Calculated properties

The (11-21) surface of trigonal H2OZn (P3m1) was studied in DFT-r2SCAN, where its surface formation energy equals 0.3 J m⁻².